Simulation summary

tetragonal Ti5Mn4Fe (P4/mmm, tetragonal) | r2SCAN (remark: doubtful) | total magnetic moment per atom 0.37 μB/atom
K2NiF4-type Ca2SiO4 (I4/mmm), (100) surface, 8.9 Å film | HSEsol | IP 5.01 eV
hexagonal HfZrB4 (11-20) (P6/mmm, hexagonal), 7.9 Å slab | WC (remark: doubtful: it includes the strain energy of another functional's geometry) | specific surface energy 3.83 J/m^2
tetragonal MgYPt6 (P4/mmm, tetragonal), neutral yttrium-on-platinum antisite (next to 4 Mg and 8 Pt), 32 atoms per supercell | OFR2 | mean density of states in a window of roughly ±0.4 eV centred on EF 0.617 states/eV per atom